DFT results

Calculations on monoclinic zinc pyroarsenate (C2/c) with r2SCAN (remark: without LO-TO splitting) yield a highest zone-center phonon of 954 cm-1.

With r2SCANh, we obtain for AgCd2AlS4 (I-42m) (remark: without LO-TO splitting) a highest zone-center phonon of 433 cm-1.

With B3LYP, we obtain for MgZnS2 (Pna21) (remark: without LO-TO splitting) a highest zone-center phonon of 349 cm-1.

With r2SCAN, we obtain for cubic cadmium pyrotantalate (Fd$\bar{3}$m) (remark: without LO-TO splitting) a highest zone-center phonon of 921 cm-1.